DFT results

HSE06 run on Ba2Ca4SeTe5 [C2/m] finished: mean distance from Ba to its 6 nearest neighbours = 3.374 Å